DFT results

compound	symmetry	method	phonon free energy F$_{ph}$(50 K) [meV/atom]	phonon free energy F$_{ph}$(100 K) [meV/atom]	phonon free energy F$_{ph}$(200 K) [meV/atom]	phonon free energy F$_{ph}$(298 K) [meV/atom]	phonon free energy F$_{ph}$(600 K) [meV/atom]	phonon free energy F$_{ph}$(1000 K) [meV/atom]
ordered Sr$_{0.2}$Ca$_{0.8}$O	C2/m	DFT-r2SCAN	51	50	41	23	-72	-255